Computed values

[r2SCAN] Pb3S2Se in Immm: volume = 27.6 Å³/atom